Compound  Symmetry  Method  Result
CrFeP  Pnma  DFT-r2SCAN  electrons per atom (filled shells, Cr 3d) 5.1; band centre from the valence band top (filled shells, Cr 3d) -2.20 eV; electrons per atom (filled shells, Fe 3d) 7.1; band centre from the valence band top (filled shells, Fe 3d) -1.98 eV; electrons per atom (filled shells, P 3p) 3.7; band centre from the valence band top (filled shells, P 3p) -5.26 eV
C24H28Cl4N4O4Pt  P-1  r²SCAN+rVV10  electrons per atom (filled shells, C 2p) 2.8; band centre from the valence band top (filled shells, C 2p) -4.37 eV; electrons per atom (filled shells, O 2p) 4.3; band centre from the valence band top (filled shells, O 2p) -4.12 eV; electrons per atom (filled shells, Cl 3p) 5.4; band centre from the valence band top (filled shells, Cl 3p) -1.52 eV
InNi₂P  Pmmn  DFT-r2SCAN  electrons per atom (filled shells, Ni 3d) 8.8; band centre from the Fermi level (filled shells, Ni 3d) -2.51 eV; electrons per atom (filled shells, In 5s) 1.3; band centre from the Fermi level (filled shells, In 5s) -5.78 eV; electrons per atom (filled shells, In 5p) 2.1; band centre from the Fermi level (filled shells, In 5p) -3.76 eV
C22H28Br2N4O2PtS2  P-1  r²SCAN+rVV10  electrons per atom (filled shells, Br 4p) 5.4; band centre from the valence band top (filled shells, Br 4p) -1.89 eV
Mg4Pd2InGa  P-6m2  DFT-r2SCAN  electrons per atom (filled shells, Ga 4s) 1.5; band centre from the Fermi level (filled shells, Ga 4s) -6.23 eV; electrons per atom (filled shells, Ga 4p) 2.9; band centre from the Fermi level (filled shells, Ga 4p) -2.54 eV
Ba₂In₄SnZn₃  P4̄m2  DFT-r2SCAN  electrons per atom (filled shells, Ba 5p) 6.0; band centre from the Fermi level (filled shells, Ba 5p) -13.82 eV; electrons per atom (filled shells, Zn 3d) 10; band centre from the Fermi level (filled shells, Zn 3d) -7.38 eV; electrons per atom (filled shells, In 5s) 1.4; band centre from the Fermi level (filled shells, In 5s) -5.41 eV
Au4BrCl3  Cmm2  r²SCAN+rVV10  electrons per atom (filled shells, Au 5d) 9.6; band centre from the valence band top (filled shells, Au 5d) -3.30 eV; electrons per atom (filled shells, Br 4p) 5.3; band centre from the valence band top (filled shells, Br 4p) -3.57 eV; electrons per atom (filled shells, Cl 3p) 5.4; band centre from the valence band top (filled shells, Cl 3p) -4.22 eV
CaF₅Sb  Pbcm  DFT-r2SCAN  electrons per atom (filled shells, Sb 5s) 1.7; band centre from the valence band top (filled shells, Sb 5s) -4.86 eV; electrons per atom (filled shells, Sb 5p) 1.2; band centre from the valence band top (filled shells, Sb 5p) -3.66 eV; electrons per atom (filled shells, F 2p) 5.7; band centre from the valence band top (filled shells, F 2p) -3.13 eV
C9H11NO5  P21  r²SCAN+rVV10  electrons per atom (filled shells, N 2p) 3.5; band centre from the valence band top (filled shells, N 2p) -4.84 eV
AuPd₄Pt₂  C2/m  DFT-r2SCAN  electrons per atom (filled shells, Pd 4d) 9.3; band centre from the Fermi level (filled shells, Pd 4d) -2.50 eV; electrons per atom (filled shells, Pt 5d) 8.9; band centre from the Fermi level (filled shells, Pt 5d) -3.02 eV; electrons per atom (filled shells, Au 5d) 9.7; band centre from the Fermi level (filled shells, Au 5d) -4.10 eV
Cu₂Pd₃Pt₃  Pmmm  DFT-r2SCAN  electrons per atom (filled shells, Pd 4d) 9.3; band centre from the Fermi level (filled shells, Pd 4d) -2.95 eV; electrons per atom (filled shells, Pt 5d) 9.0; band centre from the Fermi level (filled shells, Pt 5d) -3.16 eV; electrons per atom (filled shells, Cu 3d) 9.7; band centre from the Fermi level (filled shells, Cu 3d) -2.25 eV
CsAgTiO3  C2/c  DFT-r2SCAN  electrons per atom (filled shells, Cs 5p) 5.9; band centre from the valence band top (filled shells, Cs 5p) -7.70 eV; electrons per atom (filled shells, Ag 4d) 9.7; band centre from the valence band top (filled shells, Ag 4d) -2.91 eV; electrons per atom (filled shells, Ti 3d) 2.1; band centre from the valence band top (filled shells, Ti 3d) -3.15 eV